Crystal & Symmetry & Case & Theory & Remark & Substitution energy E$_{sub}$ [eV] \\
\hline
La$_{2}$AsSe & No. 141 & Sb$_{As}$, on 1 of 8 sublattice sites & MS1 & doubtful: it includes the strain energy of another functional's geometry & 0.90 \\
Sc$_{4}$GeCBi & No. 11 & Au$_{Bi}$, on 1 of 4 sublattice sites & PBEsol & - & 0.22 \\
chalcopyrite-type CuPN$_{2}$ & - & Cr$_{P}$, on 1 of 8 sublattice sites & HSE06 & doubtful & 1.47 \\
ordered In$_{0.125}$Ga$_{0.875}$P$_{0.75}$Sb$_{0.25}$ & No. 6 & Sn$_{Sb}$ (next to 3 Ga and 1 In), on 1 of 4 sublattice sites & HSE06 & doubtful: it includes the strain energy of another functional's geometry & 1.09 \\
SnGaZn$_{2}$Pd$_{4}$ & No. 123 & Al$_{Zn}$ (14-fold site), on 1 of 8 sublattice sites & PET-OMat-S (machine-learned potential) & - & -0.45 \\
Si$_{2}$C & No. 8 & S$_{C}$ (site 1 of 4), on 1 of 12 sublattice sites & LDA & doubtful: it includes the strain energy of another functional's geometry & 0.87 \\
CuAg$_{5}$ & No. 164 & Mn$_{Cu}$, on 1 of 4 sublattice sites & TM & doubtful: it includes the strain energy of another functional's geometry & 0.21 \\
V$_{3}$Te & No. 223 & Se$_{Te}$, on 1 of 8 sublattice sites & HSE06 & - & -0.24 \\
ZnCdTe2 & R3m & In substituting for Zn, 1 in 7 & vdW-DF-cx & doubtful: it includes the strain energy of another functional's geometry & 0.51 \\
AgTe$_{3}$I & No. 53 & As$_{Te}$ (3-fold site), on 1 of 24 sublattice sites & r²SCAN & - & 0.81 \\
In8As7Sb & R3 & Se substituting for As (site 2 of 3), 1 in 14 & MS-B86bl & doubtful: it includes the strain energy of another functional's geometry & -0.15 \\
Ga2AlSb3 & P31m & Pb substituting for Al, 1 in 6 & HSE06 & doubtful & 1.60 \\